Calculated properties

Pd6Au2Bi in C2/m was studied in r2SCAN meta-GGA, where its bulk resistivity times mean free path along the axis where the product is largest equals 20.6 ×10⁻¹⁶ Ω m². Within r2SCAN+U shifted to the HSE06 gap, FeMoO4F in P4/nmm is found to have a long-wavelength limit of the optical refractive index n_∞ of 2.05, an optical dielectric constant of 4.19, a real part of the complex refractive index at 589 nm of 2.13, a zero-frequency electronic birefringence Δn(0) of 0.172, a birefringence (λ = 589 nm) of 0.209 and a constringence of 18.